First-principles data

Si→C substitution at the coincident-site-lattice interface of C54 TiSi2(001) and cubic 3C-SiC(111) (Si-terminated), one solute atom per 0.59 nm², matched at 3:7 surface cells, rotated by 10.7°, SiC strained by 1.6% and 1%, with a the shortest axis and c the longest
functional: r2SCAN meta-GGA
remark: not checked against measurements; an idealized interface, with no sites tried inside the SiC
free-surface segregation energy from its most stable form, off the lattice sites beside an empty Si site, in bulk TiSi2 (negative if bound) (solute on the TiSi2 fracture surface): -2.89 eV